First-principles data

Ir₂La₂Ni (C2/m), substitutional Pt on the Ir site, 1 in 12 by HSE06 => density of states within about 0.4 eV of the Fermi level 0.424 states/eV per atom